- TiRh2Al3 (P4/mmm): r²SCAN mean density of states in a window of roughly ±0.2 eV centred on E_F 0.383 states/eV per atom